Computed values

With r2SCAN meta-GGA, we obtain for tungsten diffusing interstitially in gallium nitride (q = +3, unpaired electrons: 1) (remark: this method missed its lab check) a barrier height for (0 0 1) in-plane migration of 1.35 eV.
Calculations on vanadium diffusing interstitially in α-quartz germanium dioxide (q = +2, unpaired electrons: 3) with HSE06 hybrid DFT (remark: this method missed its lab check) yield a ΔEm ([0 0 1] direction) of 0.29 eV.
Calculations on hydrogen diffusing interstitially in 4H-silicon carbide (q = -1) with RPA+ on HSE06's orbitals (remark: this method missed its lab check) yield a barrier height for (0 0 1) in-plane migration of 2.49 eV.
Calculations on Ge migration by the interstitial mechanism in GaAs (F-43m) (zinc-blende, charge 0) with r2SCAN meta-GGA yield an E_mig for 3D diffusion of 0.77 eV.
With HSE06 hybrid DFT, we obtain for Li migration by the interstitial mechanism in BN (hexagonal, charge +1) (remark: this method missed its lab check) a barrier height for (0 0 1) in-plane migration of 0.48 eV.
With HSE06 hybrid DFT, we obtain for O migration by the vacancy mechanism in TiO2 (rutile, charge +2) (remark: not checked against measurements) a hopping barrier ΔEm for the shortest site-to-site jump (2.54 Å) of 0.59 eV.
Calculations on Zr migration by the vacancy mechanism in HfO2 (monoclinic, on Hf's site, paired with a vacancy of Hf, charge -4) with HSE06 hybrid DFT (remark: this method missed its lab check) yield a ΔEm ([0 0 1] direction) of 3.23 eV.
Calculations on oxygen-vacancy-assisted migration of oxygen-site carbon in bixbyite indium oxide (q = 0) with RPA+ on HSE06's orbitals (remark: r2SCAN's barrier changed by -0.36 eV from the smaller supercell to the larger, so it may not be converged in the cell's size; this method missed its lab check) yield a migration barrier at least along [1 1 1] of 2.01 eV.